DFT results

crystal & case & theory & remark & charge state stable throughout the band gap of GaN [e] \\
\hline
N dangling bond (backed by two Si) with added H near the interface of Si$_{3}$N$_{4}$ on the polar faces of GaN & 5.3 Å into the amorphous Si3N4 from interface 1, the Ga face, (0001), of GaN against Si3N4 & DFT-HSE06 & one site in one model; shallow levels aren't counted; a lower structure may be missing; a form with H as a separate proton is probably lower & 0.00 \\
substitutional Si on the Ga site near the interface of Al$_{2}$SiO$_{5}$ on GaN(0001) & 3.5 Å into the GaN from interface 1, the Ga face, (0001), of GaN against Al2SiO5 & HISS & one site in one model; shallow levels aren't counted & 1 \\